Task: estimate the HSE06 hybrid DFT result for a (001)-oriented Sn$_2$BeMgAs$_4$ surface in I$\bar{4}$ (outermost layer half a layer of As, subsurface MgSn, from the bulk band edges).
Answer: conduction band minimum below the vacuum level 4.1 eV

Q: What does r2SCAN meta-GGA give for the (101) surface of Li2SnS3 in C2/c (ending in Li2SnS3 over Li2SnS3, from the bulk band edges)?
A: The conduction band minimum below the vacuum level is 4.3 eV.

Q: What does r2SCAN meta-GGA give for a (10$\bar{1}$1)-oriented Ir$_2$CaO$_6$ surface in P$\bar{3}$1m (outermost layer O, subsurface O and Ir, from the bulk band edges)?
A: The conduction band minimum below the vacuum level is 5.2 eV.

Q: What does r2SCAN meta-GGA give for a (010)-oriented ZnCu$_2$SiS$_4$ surface in Pmn2$_1$ (outermost layer Cu$_2$S$_2$, subsurface SiS, from the bulk band edges)?
A: The conduction band minimum below the vacuum level is 3.3 eV.

Task: estimate the r2SCAN meta-GGA result for a (111)-oriented cubic TiRb$_2$F$_6$ surface in Fm$\bar{3}$m (outermost layer Rb, subsurface 3 F, from the bulk band edges).
Answer: conduction band minimum below the vacuum level 2.9 eV

Task: estimate the HSE06 hybrid DFT result for a (001)-oriented BiYO$_4$ surface in P2/c (outermost layer half a layer of O, subsurface half a layer of O, O and YBi, from the bulk band edges).
Answer: conduction band minimum below the vacuum level 6.6 eV

Q: What does HSE06 hybrid DFT give for a (001)-oriented ZnBa$_2$Si$_2$O$_7$ surface in C2/c (outermost layer O, subsurface Ba and SiO, from the bulk band edges)?
A: The conduction band minimum below the vacuum level is 1.2 eV.

Q: What does HSE06 hybrid DFT give for a (201)-oriented Mn$_4$OF$_6$ surface in P4$_2$/nmc (outermost layer 3 F, subsurface O, 3 F and 4 Mn, from the bulk band edges)?
A: The conduction band minimum below the vacuum level is 2.3 eV.